DFT results

We ran GGA-PBEsol on a neutral interstitial H atom in CaPtPb$_{2}$O$_{6}$ in Cmmm (30-atom cell) and found that its density of states within about 0.4 eV of the Fermi level is 0.120 states/eV per atom.
We ran GGA-PBEsol on a neutral Zr vacancy in C15 ZrFe2 in Fd-3m (24-atom cell, Fe-rich) and found that its formation energy is 2.1 eV.
When Pb on the Ag site in AgCuGa$_{4}$ in P4/mmm (1 in 4) is calculated with GGA-PBEsol, the density of states within about 0.4 eV of the Fermi level is 0.298 states/eV per atom.
When Sb on the Zr site in lead zirconate titanate 50/50 (Pb$_{2}$ZrTiO$_{6}$) in Cm (1 in 4) is calculated with GAM (remark: doubtful: it includes the strain energy of another functional's geometry), the substitution energy is 6.2 eV.
We ran PBEsol+SOC on fcc neptunium dihydride (111) (8.9 Å film) (remark: not the ground state; doubtful: differences from other cells or methods may come from unequal k-meshes, smearings or other settings) and found that its net magnetic moment is 1.2 μB per atom.
When Ir on the Co site (10-fold site) in Co$_{2}$Ni$_{2}$GeSi$_{3}$ in Pm (1 in 8) is calculated with HSE12s, the density of states within about 0.4 eV of the Fermi level is 0.172 states/eV per atom.
When Sc$_{5}$Se$_{4}$S (100) in I4/m (8.5 Å film) is calculated with r²SCAN+SOC, the density of states within about 0.2 eV of the Fermi level is 0.652 states/eV per atom.
We ran r²SCAN+D3(BJ)-ATM on the neutral Hf vacancy (15-fold site) in Hf$_{3}$InN in Cmcm (30-atom cell, from the pure elements) (remark: doubtful: it includes the strain energy of another functional's geometry) and found that its formation energy is 3.1 eV.